Compound  Symmetry  experiment  Functional  Result
Pd4NiSrAs3  Cmcm  -  r²SCAN  ρ_calc 8.31 g cm⁻³; cohesion energy 4.11 eV atom⁻¹; total DOS at the Fermi energy 0.38 per eV per atom
Li2LaAs2  P4/nmm  -  r2SCAN+rVV10  ρ_calc 5.20 g cm⁻³; energy relative to competing phases 69 meV/atom; cohesion energy 3.85 eV atom⁻¹; total DOS at the Fermi energy 0.12 per eV per atom
TaB  Fm-3m  TaB (orthorhombic, Cmcm): density 14.2 g/cm³ (298 K)  GGA-PBE  ρ_calc 13.11 g cm⁻³; cohesion energy 7.86 eV atom⁻¹; total DOS at the Fermi energy 0.17 per eV per atom
TiOF  P4/mmm  TiOF (rutile, P42/mnm): density 4.22 g/cm³ (X-ray density, X-ray cell)  r²SCAN  ρ_calc 4.29 g cm⁻³; energy relative to competing phases 0 meV/atom; cohesion energy 6.18 eV atom⁻¹; total DOS at the Fermi energy 0.38 per eV per atom
MoSCl  F-43m  -  optB88-vdW  ρ_calc 4.68 g cm⁻³
Rb4Au3I7  R3m  -  GGA-PBE  ρ_calc 3.05 g cm⁻³; energy relative to competing phases 47 meV/atom; cohesion energy 2.39 eV atom⁻¹
OsO2  C2/m  OsO2 (phase not stated): density 11.4 g/cm³ (tetragonal)  GGA-PBEsol  ρ_calc 11.81 g cm⁻³; total DOS at the Fermi energy 0.57 per eV per atom
SnPbO2  P4mm  -  r2SCAN+rVV10  ρ_calc 8.11 g cm⁻³; energy relative to competing phases 96 meV/atom; cohesion energy 4.44 eV atom⁻¹